Calculations on the initial uptake of (1-ethyl-1,4-cyclohexadiene)(ethylbenzene)ruthenium after the inhibitor trimethoxy(propyl)silane (100 Pa; a layer with a one-molecule gap in each cell wherever it stays) on bare Ru(0001) versus methylated amorphous SiO2 (a model of SiOCH), with 2.8 Si-CH3 and 1.4 OH per nm² (precursor at 10 Pa) with transition-state theory on rev-vdW-DF2//r2SCAN+rVV10 (no better than guessing on published processes) (remark: this method missed its lab check on sticking probabilities; first steps on ideal surfaces, not a film's selectivity; one patch of a glass that a learned potential made; the limits are for a further step that takes 1 s or no time; the slab may have a lower form; this approach missed its lab check on selectivity; uptake on Ru(0001) may be too high; uptake on SiOCH may be too low) yield a lower limit of the common logarithm of the Ru(0001)-to-SiOCH uptake-rate ratio at 150 °C of 13.2, a lower limit of the common logarithm of the Ru(0001)-to-SiOCH uptake-rate ratio at 250 °C of 11.9, a lower limit of the common logarithm of the Ru(0001)-to-SiOCH uptake-rate ratio at 350 °C of 10.8, an upper bound of log_10(r_Ru(0001)/r_SiOCH), r = uptake rate, at 150 °C of 15.8, an upper bound of log_10(r_Ru(0001)/r_SiOCH), r = uptake rate, at 250 °C of 16.6 and an upper bound of log_10(r_Ru(0001)/r_SiOCH), r = uptake rate, at 350 °C of 16.1.